Computed values

[r²SCAN] intermetallic Hf₂Ni₃AuAl₂ (#156): wavelength at the reflectance minimum = 660 nm, reflectivity at the bottom of the spectral dip = 36 %
[r²SCAN] intermetallic Ba₅Zn₂Sn (#140): closest Zn–Zn contact distance = 2.54 angstrom, closest Ba–Zn contact distance = 3.59 angstrom, closest Ba–Sn contact distance = 3.70 angstrom